Computed values

RPBE//r2SCAN+rVV10 predicts that the reaction HBpin → B(pin)* + H* (HBpin = pinacolborane) on clean (100) surface of TiN (1.16 nm² surface unit cell) (remark: not checked against measurements) has a reaction energy from the separated reactants to the adsorbed products of 0.68 eV. transition-state theory on ωB97M-V//r2SCAN+rVV10 predicts that the reaction N-H* + Si2Cl6 → N-Si(SiCl3)Cl2* + HCl (first ligand exchange; SiCl3 = trichlorosilyl) on NH₂/NH-terminated β-Si₃N₄(0001) (6.0 NH₂ nm⁻², 6.0 NH nm⁻²) (surface cell area 1.50 nm²) (remark: r2SCAN+rVV10 missed its lab check on barriers) has a log10 of the rate in s⁻¹ per unoccupied site for gas-phase reactant at 1 Torr crossing the barrier at 100 °C of 2.3, a log10 of the rate in s⁻¹ per unoccupied site for gas-phase reactant at 1 Torr crossing the barrier at 200 °C of 1.6, a log10 of the rate in s⁻¹ per unoccupied site for gas-phase reactant at 1 Torr crossing the barrier at 300 °C of 1.2, a log10 of the rate in s⁻¹ per unoccupied site for gas-phase reactant at 1 Torr crossing the barrier at 400 °C of 0.9, a log10 of the rate constant in s⁻¹ from the adsorbed state at 100 °C of 5.9 and a log10 of the rate constant in s⁻¹ from the adsorbed state at 200 °C of 7.4. PBEsol gives He at an interstitial site (Heᵢ) in beta-Ga₂O₃ in C2/m, no. 12 (ground-state configuration along the migration path) (remark: not checked against measurements) a lowest eigenvalue of the elastic dipole tensor in charge state 0 (positive for lattice expansion) of 2.2 eV, a middle principal value of the elastic dipole tensor Pij at q = 0 (positive = expands the crystal) of 5.7 eV and a highest principal component of the elastic dipole tensor, P_max (charge state 0, positive for expansion of the host) of 7.2 eV. one-shot HSE06 on r2SCAN+rVV10 orbitals and geometries predicts that an isolated slab with 6 metal-atom layers built from bulk ferroelectric Pca21 HfO₂ in the (001) orientation (polar c axis, 26 Å² surface cell with 4 H₂O adsorbed per face and 1 H⁺ moved from the P+ face to the P− face) (remark: not checked against measurements) has an E_surf (mean of both faces, relative to the crystal and free H2O at 0 K) of -0.72 J m⁻², an energy above the monoclinic bulk (space group P21/c), with H₂O referenced to the free molecule at 0 K of -124.5 meV per cation and an E_rel of the parent crystal (reference: bulk monoclinic P21/c) of 71.9 meV per cation. ωB97M-V/SMD//B3LYP-D4 gives the fourth intermediate in the aqueous cleavage of the Si-N bond of Si(NH2)2(OH)-NHSiH3 (a cluster model of silicon nitride) by F⁻ with NH4⁺ (3 further explicit waters, etchant at 1 mol/L, its parts already together, associative path; at this point: adduct) a Si-N WBO (bond to leaving group) of 0.43, a charge of the central Si in Knizia's intrinsic atomic orbital scheme of 1.79 e, an intrinsic atomic orbital (IAO) charge of the departing nitrogen of -0.95 e and a Wiberg bond index of the newly formed Si–F bond of 0.54. RPBE//rev-vdW-DF2 gives *MoO₂Cl₂ + *SiCl₃ → *MoO₂Cl + *SiCl₄ on Si-terminated Mo₃Si(110) an Ea relative to separately adsorbed reactants of 1.14 eV. r2SCAN ΔSCF on r2SCAN+rVV10 geometries gives an O atom (in CH3O3S; bonded to S, and to Si of the surface) of reacted MeSO3H (split into CH3O3S (on Si) and H (on O)) on dried a-SiO₂ with strained, exposed Si atoms and 1.4 free OH groups per nm² (adsorbed at an areal density of 0.69/nm²) (remark: not checked against measurements; one small patch, and a learned potential made the glass; the surface is metastable, as it has a lower form; other products may be lower) an O 1s XPS chemical shift from O bound to S in gas-phase methanesulfonic acid (MSA) of 0.99 eV, an initial-state part of the O 1s shift (relative to O bonded to S in gaseous MeSO3H) of 2.08 eV and a final-state (screening) part of the O 1s shift (relative to O bonded to S in gaseous MeSO3H) of -1.09 eV. r²SCAN predicts that a Ga atom (bonded to 4 O; 3.90 Å from the defect) at an O vacancy (charge 0; the missing O was bonded to 2 In and 1 Ga; nearest metals In at 1.7 Å, In at 1.8 Å, Ga at 2.4 Å, Ga at 3.5 Å and In at 3.7 Å) in amorphous InGaZnO4 (cooled at 270 K/ps) (remark: such values missed their lab check; a learned potential made the glass; includes a lasting rearrangement of the glass) has a ⁷¹Ga quadrupolar coupling constant C_Q of -13.7 MHz and an EFG tensor asymmetry of 0.43. LAK on r2SCAN geometries predicts that an O atom (bonded to 1 Ga and 3 Zn at 1.90 to 2.08 Å) in amorphous Ga-Zn oxide (Ga:Zn = 2:1) (defect-free, quenched sample 2) (remark: such values missed their lab check; a learned potential made the glass; the sign means little, as η is near 1) has a ¹⁷O quadrupole coupling constant (C_Q) of -2.47 MHz. HSE06 on r2SCAN geometries gives Si in Fd3̄m, no. 227 (isotropic in-plane tensile strain, (100) orientation, out-of-plane lattice spacing optimized) (remark: on a coarse k-mesh that may miss the band edges) an Eg at σ_max(r2SCAN) of 0.00 eV. RPBE gives the (3 1 0) APB with antiphase vector 1/2[1 1̄ 1] in IrAl (CsCl prototype) (remark: not checked against measurements) an E_APB of 1.824 J m⁻². CCSD(T)//ωB97X-D3(BJ) gives the gas-phase dissociative ionization e⁻ + HfFCl3 → HfFCl2 + Cl⁺ + 2 e⁻ (remark: not checked against measurements) a thermochemical threshold at 0 K of 18.12 eV. PBEsol gives wurtzite AlN doped with 8.33% Lu on the cation sites ((0001) thin film under 0% biaxial strain, one quasirandom Al₄₄Lu₄N₄₈ supercell, monodomain state) (remark: not checked against measurements) a piezoelectric stress coefficient e33 of 1.78 C/m², a piezoelectric stress coefficient e31 of -0.68 C/m², a piezoelectric stress coefficient e15 of -0.33 C/m² and an e31,f piezoelectric coefficient of a substrate-clamped film of -1.36 C/m². r²SCAN gives a Ga atom (neighbours O at 1.87, 1.89, 1.90 and 1.92 Å; nearest metal In at 3.06 Å; 1.97 Å from the defect) at an O vacancy (charge +1; the missing O was bonded to 1 In, 1 Ga and 1 Zn; nearest metals Zn at 1.7 Å, Ga at 2.0 Å, In at 2.2 Å, Ga at 2.8 Å and Zn at 3.5 Å) in amorphous InGaZnO_x (In/Ga/Zn molar ratio 2/1/1) (remark: a learned potential made the glass; it may ionize in a larger cell; this form is never the stable one in HSE06) a s contribution to the local spin moment in the PAW sphere of 0.005 electrons, a np↑ − np↓ within the atomic PAW sphere of 0.008 electrons and a local d spin magnetization in the PAW sphere of 0.006 electrons. RPBE//rev-vdW-DF2 gives the reaction Rh(acac)(CO)2* → Rh(CH3C(O)CHC(CH2)O)(CO)2* + H* on Rh(111) precovered with 3.8 NH per nm² (1.57 nm² cell, acac: acetylacetonate) a barrier height from the adsorbed reactant to the transition state of 0.60 eV, a transition-state level on the energy profile, with the gas-phase reactant as zero of 0.36 eV and a ΔEa,app (covered − clean), with gas-phase reference states of 0.61 eV. transition-state theory on optB88-vdW//r2SCAN+rVV10 gives the reaction [C2F3O2]* + Ru(EtCp)2 → EtCp* + [C2F3O2]Ru(EtCp)* (Ru(EtCp)2 = bis(ethylcyclopentadienyl)ruthenium) at a full inhibitor layer of CF3COOH (bound by CF3COOH → C2O2F3* + ½ H2; 6.3 per nm²), less one molecule per cell, on Ru (0001), bare (1.57 nm² periodic slab, gas held at 10 Pa) (remark: not checked against measurements; from a constrained structure, not a true saddle; the final products' energy is unknown; with estimated vibrations) a log10 of net reaction events per site per second at 150 °C, disregarding competing reactions of -55.0, a log10 of net reaction events per site per second at 250 °C, disregarding competing reactions of -44.7 and a log10 of net reaction events per site per second at 350 °C, disregarding competing reactions of -37.8.